r²SCAN+rVV10 predicts that Mg2InB2 [R-3m] has a shear modulus G of 52 GPa and a Young's modulus E of 132 GPa.

r²SCAN predicts that Al4CO4 [Cmc21] has a shear modulus G of 73 GPa and a Young's modulus E of 186 GPa.